First-principles data

At the r2SCAN level, a Zn atom (neighbours O at 1.94, 2.15 and 2.26 Å; H at 1.62 Å; nearest metal Zn at 2.80 Å; 1.34 Å from the defect) at an O vacancy holding one H (charge 0; as H on metal; the missing O was bonded to 1 In and 2 Zn; nearest metals Zn at 1.3 Å, Zn at 2.1 Å, In at 2.1 Å, Ga at 3.1 Å and Zn at 3.7 Å) in low-density amorphous InGaZnO4 (5.53 g/cm³) (remark: not checked against measurements; a learned potential made the glass; it may ionize in a larger cell; the isotropic part lacks core polarization; this form is never the stable one in HSE06) shows a contact hyperfine coupling to the Zn-67 nucleus of 69.8 MHz, a zinc-67 principal hyperfine parameter A of smallest magnitude of 61.9 MHz, a principal value of A(⁶⁷Zn) with the second-largest magnitude of 66.1 MHz and a principal value of A(⁶⁷Zn) with the largest magnitude of 81.2 MHz.
According to LAK on r2SCAN geometries, a Zn atom (neighbours O at 2.02, 2.03, 2.10, 2.16 and 2.42 Å; H at 1.74 Å; nearest metal Zn at 2.98 Å; 1.74 Å from the defect) at interstitial H (charge 0; as H on metal; nearest metals Zn at 1.7 Å, In at 2.7 Å, In at 2.9 Å, Zn at 2.9 Å and In at 3.5 Å) in amorphous 5:1:3 indium-gallium-zinc oxide (remark: a learned potential made the glass; the structure isn't a minimum in HSE06; the isotropic part lacks core polarization; this form is never the stable one in HSE06) has a contact hyperfine coupling to the Zn-67 nucleus of -13.2 MHz, a zinc-67 principal hyperfine parameter A of smallest magnitude of 7.0 MHz, a principal value of A(⁶⁷Zn) with the second-largest magnitude of -16.0 MHz and a principal value of A(⁶⁷Zn) with the largest magnitude of -30.8 MHz.
At the LAK on r2SCAN geometries level, a Zn atom (neighbours O at 1.95, 2.01, 2.06, 2.09 and 2.30 Å; nearest metal Zn at 2.81 Å; 7.2 Å from the defect) at an O vacancy holding one H (charge 0; as H on metal; the missing O was bonded to 4 Zn; nearest metals Zn at 1.7 Å, Zn at 2.0 Å, Zn at 2.3 Å, Zn at 2.7 Å and Zn at 3.2 Å) in amorphous GaZnO_x (Ga/Zn = 1/2) (remark: not checked against measurements; a learned potential made the glass; it may ionize in a larger cell; the isotropic part lacks core polarization; this form is never the stable one in HSE06) shows a contact hyperfine coupling to the Zn-67 nucleus of 13.4 MHz, a zinc-67 principal hyperfine parameter A of smallest magnitude of 12.8 MHz, a principal value of A(⁶⁷Zn) with the second-largest magnitude of 13.0 MHz and a principal value of A(⁶⁷Zn) with the largest magnitude of 14.5 MHz.
At the HSE06 on r2SCAN geometries level, a Zn atom (neighbours O at 1.89, 2.04 and 2.09 Å; nearest metal Zn at 2.56 Å; 2.07 Å from the defect) at an O vacancy (charge +1; the missing O was bonded to 1 In, 1 Ga and 2 Zn; nearest metals Zn at 1.8 Å, Zn at 2.1 Å, In at 2.1 Å, Ga at 2.4 Å and Zn at 3.5 Å) in amorphous 1:1:2 indium-gallium-zinc oxide (remark: not checked against measurements; a learned potential made the glass; it may ionize in a larger cell; the isotropic part lacks core polarization; this form is never the stable one in HSE06) shows a contact hyperfine coupling to the Zn-67 nucleus of 212 MHz, a zinc-67 principal hyperfine parameter A of smallest magnitude of 200 MHz, a principal value of A(⁶⁷Zn) with the second-largest magnitude of 204 MHz and a principal value of A(⁶⁷Zn) with the largest magnitude of 231 MHz.
According to r2SCAN, a Zn atom (neighbours O at 1.83, 1.91 and 2.09 Å; nearest metal Ga at 2.79 Å; 1.91 Å from the defect) at an O vacancy (charge +1; the missing O was bonded to 1 Ga and 3 Zn; nearest metals Ga at 1.7 Å, Zn at 1.9 Å, Zn at 2.5 Å, Zn at 2.7 Å and Ga at 3.2 Å) in amorphous GaZnO_x (Ga/Zn = 1/5) (remark: not checked against measurements; a learned potential made the glass; the isotropic part lacks core polarization; this form is never the stable one in HSE06) has a contact hyperfine coupling to the Zn-67 nucleus of 27.2 MHz, a zinc-67 principal hyperfine parameter A of smallest magnitude of 17.5 MHz, a principal value of A(⁶⁷Zn) with the second-largest magnitude of 24.8 MHz and a principal value of A(⁶⁷Zn) with the largest magnitude of 39.3 MHz.
At the r2SCAN level, a Zn atom (neighbours O at 1.94, 2.01 and 2.35 Å; nearest metal Zn at 2.74 Å; 2.86 Å from the defect) with the most spin in its sphere at an O vacancy holding one H (charge 0; as H on metal; the missing O was bonded to 1 Ga and 3 Zn; nearest metals Ga at 1.9 Å, Zn at 2.4 Å, Zn at 2.6 Å, Ga at 2.8 Å and Zn at 2.9 Å) in amorphous GaZnO_x (Ga/Zn = 1/1) (remark: not checked against measurements; a learned potential made the glass; the isotropic part lacks core polarization; this form is never the stable one in HSE06) shows a contact hyperfine coupling to the Zn-67 nucleus of 340 MHz, a zinc-67 principal hyperfine parameter A of smallest magnitude of 329 MHz, a principal value of A(⁶⁷Zn) with the second-largest magnitude of 333 MHz and a principal value of A(⁶⁷Zn) with the largest magnitude of 357 MHz.
At the HSE06 on r2SCAN geometries level, a Zn atom (neighbours O at 1.90, 2.13, 2.15 and 2.41 Å; nearest metal Ga at 2.72 Å; 1.62 Å from the defect) at an O vacancy (charge +1; the missing O was bonded to 1 Ga and 2 Zn; nearest metals Zn at 1.6 Å, Ga at 1.8 Å, Zn at 2.4 Å, Zn at 2.6 Å and Ga at 2.8 Å) in amorphous 1:3:6 indium-gallium-zinc oxide (remark: not checked against measurements; a learned potential made the glass; the isotropic part lacks core polarization; this form is never the stable one in HSE06) shows a contact hyperfine coupling to the Zn-67 nucleus of 207 MHz, a zinc-67 principal hyperfine parameter A of smallest magnitude of 197 MHz, a principal value of A(⁶⁷Zn) with the second-largest magnitude of 201 MHz and a principal value of A(⁶⁷Zn) with the largest magnitude of 222 MHz.
According to LAK on r2SCAN geometries, a Zn atom (neighbours O at 1.87, 1.91 and 2.01 Å; nearest metal Ga at 3.11 Å; 2.41 Å from the defect) at an O vacancy (charge +1; the missing O was bonded to 1 In, 2 Ga and 1 Zn; nearest metals Ga at 1.8 Å, In at 2.4 Å, Ga at 2.4 Å, Zn at 2.4 Å and Ga at 3.5 Å) in amorphous 1:2:1 indium-gallium-zinc oxide (remark: not checked against measurements; a learned potential made the glass; the isotropic part lacks core polarization; this form is never the stable one in HSE06) has a contact hyperfine coupling to the Zn-67 nucleus of 6.1 MHz, a zinc-67 principal hyperfine parameter A of smallest magnitude of 3.5 MHz, a principal value of A(⁶⁷Zn) with the second-largest magnitude of 4.6 MHz and a principal value of A(⁶⁷Zn) with the largest magnitude of 10.2 MHz.
At the r2SCAN level, a Zn atom (neighbours O at 1.93, 1.94 and 2.12 Å; nearest metal In at 2.98 Å; 1.89 Å from the defect) at an O vacancy (charge +1; the missing O was bonded to 2 In, 1 Ga and 1 Zn; nearest metals Ga at 1.8 Å, Zn at 1.9 Å, In at 2.7 Å, In at 2.8 Å and Zn at 3.3 Å) in amorphous 2:1:2 indium-gallium-zinc oxide (remark: not checked against measurements; a learned potential made the glass; the isotropic part lacks core polarization; this form is never the stable one in HSE06) shows a contact hyperfine coupling to the Zn-67 nucleus of 223 MHz, a zinc-67 principal hyperfine parameter A of smallest magnitude of 214 MHz, a principal value of A(⁶⁷Zn) with the second-largest magnitude of 215 MHz and a principal value of A(⁶⁷Zn) with the largest magnitude of 238 MHz.
At the LAK on r2SCAN geometries level, a Zn atom (neighbours O at 1.90, 1.92 and 1.92 Å; nearest metal In at 2.73 Å; 1.96 Å from the defect) at an O vacancy (charge +1; the missing O was bonded to 2 In and 2 Zn; nearest metals Zn at 2.0 Å, In at 2.0 Å, In at 2.1 Å, Zn at 2.2 Å and Zn at 3.1 Å) in amorphous In-Ga-Zn oxide (In:Ga:Zn = 5:1:6) (remark: not checked against measurements; a learned potential made the glass; it may ionize in a larger cell; the isotropic part lacks core polarization; this form is never the stable one in HSE06) shows a contact hyperfine coupling to the Zn-67 nucleus of 163 MHz, a zinc-67 principal hyperfine parameter A of smallest magnitude of 152 MHz, a principal value of A(⁶⁷Zn) with the second-largest magnitude of 153 MHz and a principal value of A(⁶⁷Zn) with the largest magnitude of 184 MHz.
At the HSE06 on r2SCAN geometries level, a Zn atom (neighbours O at 1.86, 1.93, 1.97 and 2.24 Å; nearest metal Zn at 2.99 Å; 4.04 Å from the defect) at interstitial H (charge 0; as H on metal; nearest metals Zn at 1.8 Å, Zn at 2.3 Å, Zn at 2.3 Å, Ga at 2.3 Å and Ga at 2.5 Å) in amorphous 4:1:1 indium-gallium-zinc oxide (remark: a learned potential made the glass; the structure isn't a minimum in HSE06; the isotropic part lacks core polarization; this form is never the stable one in HSE06) shows a contact hyperfine coupling to the Zn-67 nucleus of -2.8 MHz, a zinc-67 principal hyperfine parameter A of smallest magnitude of 0.0 MHz, a principal value of A(⁶⁷Zn) with the second-largest magnitude of -3.6 MHz and a principal value of A(⁶⁷Zn) with the largest magnitude of -4.8 MHz.
According to LAK on r2SCAN geometries, a Zn atom (neighbours O at 2.01, 2.02, 2.04, 2.10 and 2.21 Å; nearest metal Zn at 2.89 Å; 2.58 Å from the defect) at interstitial H (charge 0; as H on metal; nearest metals Zn at 1.7 Å, Zn at 2.2 Å, Zn at 2.6 Å, In at 2.6 Å and Zn at 2.6 Å) in amorphous InZnO_x (In/Zn = 1/5) (remark: a learned potential made the glass; the isotropic part lacks core polarization; this form is never the stable one in HSE06) has a contact hyperfine coupling to the Zn-67 nucleus of -6.6 MHz, a zinc-67 principal hyperfine parameter A of smallest magnitude of -6.4 MHz, a principal value of A(⁶⁷Zn) with the second-largest magnitude of -6.7 MHz and a principal value of A(⁶⁷Zn) with the largest magnitude of -6.9 MHz.
According to HSE06 on r2SCAN geometries, a Zn atom (neighbours O at 1.85, 1.87 and 2.24 Å; nearest metal Zn at 2.67 Å; 2.44 Å from the defect) at an O vacancy (charge +1; the missing O was bonded to 2 In and 2 Zn; nearest metals In at 2.0 Å, Zn at 2.4 Å, In at 2.5 Å, Zn at 2.7 Å and Zn at 2.8 Å) in amorphous In-Zn oxide (In:Zn = 1:3) (remark: not checked against measurements; a learned potential made the glass; it may ionize in a larger cell; the isotropic part lacks core polarization; this form is never the stable one in HSE06) has a contact hyperfine coupling to the Zn-67 nucleus of 51.4 MHz, a zinc-67 principal hyperfine parameter A of smallest magnitude of 44.7 MHz, a principal value of A(⁶⁷Zn) with the second-largest magnitude of 50.4 MHz and a principal value of A(⁶⁷Zn) with the largest magnitude of 59.2 MHz.
At the r2SCAN level, a Zn atom (neighbours O at 1.92, 2.04, 2.08 and 2.11 Å; nearest metal Zn at 2.76 Å; 1.85 Å from the defect) at an O vacancy (charge +1; the missing O was bonded to 4 Zn; nearest metals Zn at 1.8 Å, Zn at 1.9 Å, Zn at 2.0 Å, Zn at 3.0 Å and Zn at 3.3 Å) in amorphous 1:1:4 indium-gallium-zinc oxide (remark: not checked against measurements; a learned potential made the glass; it may ionize in a larger cell; the isotropic part lacks core polarization; this form is never the stable one in HSE06) shows a contact hyperfine coupling to the Zn-67 nucleus of 25.4 MHz, a zinc-67 principal hyperfine parameter A of smallest magnitude of 21.8 MHz, a principal value of A(⁶⁷Zn) with the second-largest magnitude of 24.7 MHz and a principal value of A(⁶⁷Zn) with the largest magnitude of 29.7 MHz.
At the r2SCAN level, a Zn atom (neighbours O at 1.93, 1.95 and 2.06 Å; H at 1.71 Å; nearest metal Zn at 2.82 Å; 1.71 Å from the defect) at an O vacancy holding two H (charge +1; as two H on metals; the missing O was bonded to 2 In and 1 Zn; nearest metals Zn at 1.8 Å, In at 2.1 Å, In at 2.2 Å, In at 3.2 Å and In at 3.4 Å) in amorphous In-Zn oxide (In:Zn = 1:1) (remark: a learned potential made the glass; the structure isn't a minimum in HSE06; the isotropic part lacks core polarization; this form is never the stable one in HSE06) shows a contact hyperfine coupling to the Zn-67 nucleus of -2.2 MHz, a zinc-67 principal hyperfine parameter A of smallest magnitude of -5.9 MHz, a principal value of A(⁶⁷Zn) with the second-largest magnitude of 13.8 MHz and a principal value of A(⁶⁷Zn) with the largest magnitude of -14.7 MHz.